First-principles data

Calculations on a (110)-oriented surface of thortveitite-type Mn2As2O7 (10.4 Å thick layer) with r²SCAN+rVV10 (remark: not the ground state) yield a net spin moment of 0.91 μB/atom. Calculations on a neutral C interstitial in CsAgCl3 in I4/mmm (40-atom cell) with AM05 yield a DOS near EF (about ±0.4 eV) of 0.255 states/eV per atom. With r2SCAN meta-GGA, we obtain for a neutral V_Ga center (site 5 of 6) in Ga6N5As in Cm, No. 8 (cell size N_atoms = 24) a largest displacement magnitude among host-lattice atoms of 1.855 Å. Calculations on BiRhBr6 in C2 with HISS yield a calculated minimum direct band gap of 3.079 eV and a hole conductivity effective mass (directional harmonic mean) of 2.456 m_e. With r2SCAN meta-GGA, we obtain for Fe5Co4Si3 in Imm2, No. 44 an average volume per atom of 10.8 Å3/atom. With DFT (PBEsol), we obtain for a (110)-oriented surface of Hf2MoPd in P4/mmm, No. 123 (7.0 Å thick layer) an electron work function of 4.34 eV. Calculations on a (100)-oriented surface of Y2GaSi2 in Immm, No. 71 (8.0 Å thick layer) with SCAN+rVV10 yield an electron work function of 3.65 eV. With AM05, we obtain for a Se_S center (site 2 of 3) in K3HWOS4 in Pmn21, No. 31 (1/16 substitution) a calculated widest DOS gap near the Fermi level EF of 2.371 eV and a calculated HOMO-LUMO energy gap ΔEHL of 2.371 eV. Calculations on a neutral V_Sn center (site 1 of 2) in TiSn4Se10 in P-3m1, No. 164 (pure-element reservoirs, 45-atom supercell) with r²SCAN+D3(BJ) (remark: doubtful: the cell's symmetry or starting geometry may have kept it from a lower structure) yield a formation energy E_f of 5.62 eV. With MACE-MPA-0 (machine-learned potential), we obtain for a neutral O interstitial in CaSO4 in I41/a (24-atom cell, from the pure elements) a formation energy E_f of 2.14 eV. With HSE06 hybrid DFT, we obtain for a neutral Rh vacancy (site 1 of 3) in Sr2Rh4AgSn3 in P-4m2 (30-atom cell, from the pure elements) (remark: doubtful: it includes the strain energy of another functional's geometry) a formation energy E_f of 1.75 eV. With PET-MAD-S 1.6 (machine-learned potential), we obtain for a (100)-oriented surface of FrCuF3 in I4/mcm, No. 140 (6.6 Å thick layer) a surface energy per unit area of 0.36 J m⁻². Calculations on a (001)-oriented surface of RbCuTe3 in C2/c, No. 15 (11.5 Å thick layer) with HSE06 hybrid DFT yield an ionisation energy of 5.21 eV. With HSE06 hybrid DFT, we obtain for a neutral V_As center (site 1 of 7) in In4GaAl2As7 in Cm, No. 8 (cell size N_atoms = 42) a calculated widest DOS gap near the Fermi level EF of 0.694 eV and a calculated HOMO-LUMO energy gap ΔEHL of 0.000 eV. Calculations on PtNi5 in P-3m1, No. 164 with HSE06 hybrid DFT yield a calculated energy band gap of 0.00 eV. With OFR2, we obtain for CaY2Ag6 in P6/mmm, No. 191 a DOS near EF (about ±0.4 eV) of 0.593 states/eV per atom. Calculations on Co2PtCu2 in C2/m, No. 12 with DFT (PBEsol) yield a DOS near EF (about ±0.4 eV) of 0.927 states/eV per atom, a spin polarisation near the Fermi level of -52.94 % and a largest atomic spin magnetic moment of 1.661 μ_B. Calculations on a (010)-oriented surface of YCuSTe in P21/c, No. 14 (11.0 Å thick layer) with vdW-DF yield an ionisation energy of 5.09 eV. With HSEsol, we obtain for YNi2CuGa4 in R-3m, No. 166 a DOS near EF (about ±0.2 eV) of 0.346 states/eV per atom. Calculations on the (010) surface of TaWSi in Ima2 (12.0 Å film) with DFT (PBEsol) yield a DOS near EF (about ±0.2 eV) of 0.735 states/eV per atom. With vdW-DF2, we obtain for a (11-20)-oriented surface of Ti2AgCu3 in P3m1, No. 156 (8.1 Å thick layer) an electron work function of 4.27 eV. With MS0, we obtain for a neutral V_Se center (site 2 of 2) in Ge8SSe2Te5 in P1, No. 1 (cell size N_atoms = 48) a calculated HOMO-LUMO energy gap ΔEHL of 0.000 eV. Calculations on Pd8Ga2Ge in Immm, No. 71 with PET-OMAD-S (machine-learned potential) yield an average volume per atom of 14.7 Å3/atom. Calculations on a (001)-oriented slab of LiInF3 (ca. 13 Å thick, in the ordered crystal's own setting) with DFT (PBEsol) yield a lattice parameter a of 4.989 Å, a b lattice parameter of 5.385 Å, a mean nearest-neighbour distance of 1.946 Å and a thickness between the outermost atoms of 12.32 Å. Calculations on a neutral Ga_i center in In3GaN4 in I-42m, No. 121 (pure-element reservoirs, 32-atom supercell) with HSE06 hybrid DFT (remark: doubtful: it includes the strain energy of another functional's geometry) yield a formation energy E_f of 5.87 eV. Calculations on an Al_Sn center in gray tin (Sn) (3.12% Al-doped) with HSEsol (remark: doubtful) yield a DOS near EF (about ±0.4 eV) of 0.111 states/eV per atom. With HSE12s, we obtain for a neutral Ru_Ti center (site 1 of 3) in Ti6RuAlC4 in P-6m2, No. 187 (cell size N_atoms = 48) a DOS near EF (about ±0.4 eV) of 0.323 states/eV per atom. With r²SCAN+SOC, we obtain for a neutral Rh vacancy in LaRh4Ge2 in P42/mnm (28-atom cell, from the pure elements) (remark: doubtful: it includes the strain energy of another functional's geometry) a formation energy E_f of 1.88 eV. With r2SCAN meta-GGA, we obtain for Sc3Te2Se2 in P-1, No. 2 a DOS near EF (about ±0.4 eV) of 0.363 states/eV per atom. Calculations on Cd7HgSe7Te in P3m1, No. 156 with HSE06 hybrid DFT yield a ΔHf of -0.67 eV per atom. Calculations on a (101)-oriented surface of RaZnPF in P4/nmm, No. 129 (7.6 Å thick layer) with r2SCAN meta-GGA yield an ionisation energy of 4.14 eV. Calculations on FeRh6Pt in P4/mmm, No. 123 with MS-PBEl yield a DOS near EF (about ±0.4 eV) of 1.171 states/eV per atom and a largest atomic spin magnetic moment of 3.149 μ_B.